{"formula": "Ge(001) 2×1 surface without co-adsorbates", "case": "reaction GaCH3* → Ga* + CH3* (decomposition of an adsorbed fragment; the group's CH3 moves to a surface Ge atom that is three or more bonds from its site) bridging neighbouring atoms of two dimers in one row (Ge and Ge), slab model with a 2.56 nm² lateral cell", "xc": "r2SCAN+rVV10", "C-Ge bond length of the newly formed bond in the product [Å]": 1.98}